Simulation summary

When orthorhombic Pb1 S1 Se2 Sn3 Te1 [Pmm2] is calculated with hybrid DFT (HSE06), the formation energy from the elements is -0.4 eV/atom.